Simulation summary

monoclinic MgMoO4(110) on top of cubic GaAs(110) by r2SCAN+rVV10 => work of interfacial separation 0.273 J/m², closest atomic contact across the interface 2.14 Å, interface dipole potential step ΔV -0.238 eV
2D heterostructure WTeSe/PbI2 by HSE06 with r2SCAN's spin-orbit shift => calculated band gap E_g of the bottom layer 2.54 eV, calculated band gap E_g of the top layer 1.49 eV
rhombohedral PtTe(0001) on top of cubic Na2Se(111) by r2SCAN+rVV10 (remark: this method failed a lab check: work of separation) => work of interfacial separation 0.306 J/m²
body-centered tetragonal Pa(101) on top of cubic TaN(100) by r2SCAN+rVV10 => work of interfacial separation 3.64 J/m², closest atomic contact across the interface 2.31 Å, contact potential difference (CPD) 0.387 eV
C2/m TaSb2(20-1) on I4/mmm K2MgH4(001) by r2SCAN+rVV10 with HSE06 band edges (remark: this method failed a lab check: a barrier's change between two metals on one substrate) => electron injection barrier 4.05 eV, hole injection barrier 0.557 eV
Cu3Au-type HfIr3(111)/hexagonal BaAgSb(0001) by r2SCAN+rVV10 with HSE06 band edges (remark: this method failed a lab check: a barrier's change between two metals on one substrate) => electron injection barrier 0.822 eV, hole injection barrier -0.467 eV
KNbF6 [P42/mcm] by r²SCAN => density 3.05 g/cm^3, E_compound − E_competing phases -36 meV atom⁻¹, crystal binding energy relative to isolated atoms 4.97 eV/atom
Ge0.96875Si0.03125/Ge0.71875Si0.28125 heterojunction, coherently strained to (001)-oriented Si by HSE06+SOC => conduction band discontinuity ΔE_c (positive if higher in the second layer) -0.116 eV, valence band discontinuity ΔE_v (positive if higher in the first layer) 0.264 eV, calculated band gap E_g of the first layer 0.483 eV, calculated band gap E_g of the second layer 0.630 eV
cubic CaS(100) on top of tetragonal BaTe2(101) by r2SCAN+rVV10 with HSE06 band edges => valence band discontinuity ΔE_v (positive if higher in the film) -1.03 eV, conduction band discontinuity ΔE_c (positive if higher in the film) 1.29 eV
cubic HfRu(110) on top of tetragonal V3B2(100), lattice match 3 by r2SCAN+rVV10 => work of interfacial separation 4.71 J/m², closest atomic contact across the interface 2.13 Å, contact potential difference (CPD) 0.355 eV
2D heterostructure CdCl2/HfSe3 by r2SCAN+rVV10 => adhesion energy 11.7 meV/Å², interlayer distance d 3.48 Å, potential step due to the interface dipole -0.0288 eV
Al3Sc(111) on TiC(001) (rock salt structure) by r2SCAN+rVV10 => work of separation (WoS) 2.32 J/m², interfacial work of adhesion (bounded above by 2γ of the metal) 2.32 J/m², contact angle (CA) 57.0 °, equilibrium interfacial distance d_0 1.82 Å
F-43m SiC(110) on F-43m BP(110) by r2SCAN+rVV10 with HSE06 band edges => valence band discontinuity ΔE_v (positive if higher in the film) -1.66 eV, conduction band discontinuity ΔE_c (positive if higher in the film) -1.39 eV
orthorhombic LaAsTe(001) on top of rhombohedral YOF(0001) by r2SCAN+rVV10 with HSE06 band edges => valence band discontinuity ΔE_v (positive if higher in the film) 4.37 eV, conduction band discontinuity ΔE_c (positive if higher in the film) -1.84 eV
Fm-3m CaS(100) on P4/nmm LaSF(001), fit 2 by r2SCAN+rVV10 with HSE06 band edges => valence band discontinuity ΔE_v (positive if higher in the film) 1.20 eV, conduction band discontinuity ΔE_c (positive if higher in the film) 2.24 eV
face-centered cubic Au(110)/cubic La2O3(110) by r2SCAN+rVV10 with HSE06 band edges (remark: this method failed a lab check: a barrier's change between two metals on one substrate) => electron injection barrier 2.28 eV, hole injection barrier 2.63 eV
Eu on AlSb(110) by r²SCAN => interface energy -2.06 J/m²
tetragonal Sn(100) on top of hexagonal LaCu2(10-11) by r2SCAN+rVV10 => work of interfacial separation 1.98 J/m², closest atomic contact across the interface 2.59 Å, contact potential difference (CPD) 1.00 eV
Cu5Ag4 [I4/mmm], (001) surface by r²SCAN => E_vac − E_F 4.19 eV
monoclinic Sr2Ru3O10(100) on top of hexagonal Mg(0001) by r2SCAN+rVV10 => work of interfacial separation 4.39 J/m², closest atomic contact across the interface 1.88 Å, contact potential difference (CPD) 0.230 eV
Ag(111) on KBr(001) (rock salt structure) by r2SCAN+rVV10 => equilibrium interfacial distance d_0 3.22 Å
P3121 AlAsO4(0001) on P-3m1 Er2O2Se(0001) by r2SCAN+rVV10 => work of interfacial separation 1.27 J/m², closest atomic contact across the interface 1.73 Å, interface dipole potential step ΔV 0.540 eV
3C-Ag(110) on top of orthorhombic Ag2O3(010) by r2SCAN+rVV10 (remark: this method failed a lab check: work of separation) => work of interfacial separation 2.51 J/m²
tetragonal TiAlN2(001) [rock salt (100)]/orthorhombic BiNbO4(010) by r2SCAN+rVV10 with HSE06 band edges (remark: this method failed a lab check: a barrier's change between two metals on one substrate) => electron injection barrier 0.173 eV, hole injection barrier 3.97 eV